{"formula": "CuGa₃P₂Se₂", "sg": "No. 115", "xc": "DFT (LDA)", "B_0 [GPa]": 86}
{"formula": "MgCd2WN4", "sg": "I-42m", "xc": "DFT-PBEsol", "remark": "without LO-TO splitting", "top zone-centre optical mode [cm^-1]": 877}
{"formula": "Ag₂ZnSnS₄", "sg": "No. 121", "xc": "DFT-r2SCAN", "computed energy band gap [eV]": 0.67}
{"formula": "SrGeP", "sg": "No. 129", "xc": "DFT-HSE06", "heat of formation [eV atom⁻¹]": -0.68}